First-principles data

r2SCAN meta-GGA gives a neutral Ti-on-In antisite in TiFe4In (F-43m) (24-atom cell, from the pure elements) (remark: doubtful) a defect formation energy of -0.93 eV.
HSE12s predicts that the Co(Cu) defect in Sc-Pd-Cu compound ScPd2Cu (#123) (on 1 of 8 sublattice sites) (remark: doubtful) has a density of states within about 0.4 eV of the Fermi level of 0.109 states/eV per atom.
DFT-LDA predicts that the neutral V(Zr) defect (next to 2 In and 10 Zr) in Zr-In compound Zr7In (#225) (In-rich limit, 32-atom supercell) (remark: doubtful: it includes the strain energy of another functional's geometry) has a defect formation energy of 2.33 eV.
r²SCAN+D3(BJ) predicts that Ba2SI2 (#12) has a calculated band gap of 3.11 eV.
r2SCAN meta-GGA gives the neutral V(Ti) defect in Ti-Nb-Zn compound TiNbZn2 (#123) (32-site supercell, all Δμ = 0 relative to the elemental phases) a defect formation energy of 2.66 eV.
DFT (PBEsol) predicts that the (110) surface plane of barium yttrium silver selenide (BaYAgSe3) (#63) (4.0-Å-thick slab) has an ionization potential of 4.71 eV.
DFT (PBEsol) predicts that the (100) surface plane of Mg-Ru-Sn compound MgRu2Sn2 (#127) (7.4-Å-thick slab) has a surface energy of 1.96 J/m².
DFT (PBEsol) gives the (100) surface plane of Al2InP2As (#119) (4.0-Å-thick slab) an electron affinity of 3.71 eV.
HISS predicts that the (101) surface plane of Zr-Co-Ag compound Zr4CoAg (#124) (8.3-Å-thick slab) has a work function of 3.40 eV.
r2SCAN meta-GGA gives Ge substituting for Al in InGa4AlSb6 (Pm) (1 in 4) a calculated widest gap near the Fermi level of 0.209 eV and a calculated gap between filled and empty levels of 0.000 eV.
DFT-LDA predicts that Si substituting for Ga in V2GaC (P63/mmc) (1 in 8) has a density of states within about 0.4 eV of the Fermi level of 0.588 states/eV per atom.
r2SCAN meta-GGA gives the Ca-Rh-In compound Ca2RhIn3 (#166) a density of states within about 0.4 eV of the Fermi level of 0.488 states/eV per atom.
DFT (PBEsol) predicts that Cr3NAs (I4/mcm) (remark: doubtful) has a bulk modulus of 214 GPa.
HSE06 hybrid DFT gives Re substituting for Bi in MgBi2O6 (P42/mnm) (1 in 8) (remark: doubtful) a net spin moment of the cell of 0.250 μB and a largest spin moment on one atom of 0.103 μB.
r2SCAN meta-GGA predicts that the neutral V(Zn) defect (next to 3 Se and 1 Te) in Zn2Cd4Se5Te (#8) (36 atoms/cell) (remark: doubtful: the moment doesn't fit the electron count, so bands are partly filled on this k-mesh) has a net spin moment of the cell of 1.135 μB and a largest spin moment on one atom of 0.337 μB.
PET-OMat-S (machine-learned potential) gives the Pt(Co) defect in Ti-Ir-Co compound Ti3IrCo2 (#123) (on 1 of 8 sublattice sites) a substitution energy of -0.67 eV.
AM05 gives Sn substituting for Si (site 2 of 2) in Ge4Si (Cm) (1 in 6) a calculated widest gap near the Fermi level of 0.271 eV and a calculated gap between filled and empty levels of 0.271 eV. When undoped Ge0.8Si0.2 (alloy, Fd-3m) is measured, the band gap is 0.86 eV (single crystal).
DFT (PBEsol) gives a (100) thin film of Pt-Ag compound Pt5Ag6 (slab thickness ca. 9 Å, Miller indices {211} referred to the underlying cubic lattice) a work function of 5.36 eV.
r²SCAN+SOC gives Ag substituting for Au in HfAuN (R-3m) (1 in 8) a substitution energy of 0.62 eV.
r²SCAN+D3(BJ)-ATM gives a neutral Zr vacancy in a sheet of HfZrS4 (24-atom cell) an ionization potential of 6.63 eV.
TM predicts that barium rhodium silicide (BaRh6Si4) (#187) has an energy of formation of -0.86 eV per atom.
MACE-MPA-0+D3(BJ) (machine-learned potential) predicts that Sr2Ba2PBr5 (#71) (remark: doubtful: the cell and its end members may not have kept one structure) has an energy of mixing from Sr4PBr5 and Ba4PBr5 in the C2/m structure of -23.43 meV/atom.
optB88-vdW predicts that Hf2TiGe2 (P4/mbm) has a volume of 18.3 Å³ per atom.
r2SCAN meta-GGA predicts that the neutral F(i) defect in thallium vanadium fluoride (Tl2VF6) (#225) (36 atoms/cell) has a spin polarisation near the Fermi level of 96.05 %, a net spin moment of the cell of 3 μB and a largest spin moment on one atom of 0.758 μB.
rMS-RPBEl gives the (110) surface plane of Ti-Ir-Cu-Al compound TiIrCuAl (#216) (10.7-Å-thick slab) (remark: doubtful: it includes the strain energy of another functional's geometry) a surface energy of 1.85 J/m².
r²SCAN+D3(BJ) predicts that a neutral Y interstitial in YRu6As4 (P-6m2) (33-atom cell) (remark: doubtful: the average over energy may be far from the value at the Fermi level itself, and can even change the other way) has a density of states within about 0.4 eV of the Fermi level of 0.457 states/eV per atom.
DFT (PBEsol) gives a (110) thin film of Tm-Tl compound TmTl (~11 Å thick) a density of states within about 0.2 eV of the Fermi level of 4.975 states/eV per atom, a spin polarisation near the Fermi level of -86.21 % and a largest spin moment on one atom of 1.250 μB.
DFT (PBEsol) gives the (010) surface plane of Zn-Al compound ZnAl3 (#12) (7.0-Å-thick slab) a surface energy of 1.06 J/m².
rMS-RPBEl predicts that the (100) surface plane of lead iron tantalum oxide (Pb2FeTaO6) (#87) (11.2-Å-thick slab) (remark: not the ground state; doubtful: it includes the strain energy of another functional's geometry) has a surface energy of 0.67 J/m².
r²SCAN+SOC predicts that titanium tantalum gallium carbide (Ti3TaGa2C2) (#156) has a density of states within about 0.2 eV of the Fermi level of 0.351 states/eV per atom.
DFT-LDA gives a (100) thin film of Ca-Ir-In compound Ca2Ir2In (~10 Å thick, indexed on the ordered crystal's axes, outermost Ca replaced by Ba) a work function of 1.39 eV.
HISS gives the (001) surface of Li2GeF6 (P42/mnm) (8.8 Å film) a calculated band gap of 9.99 eV.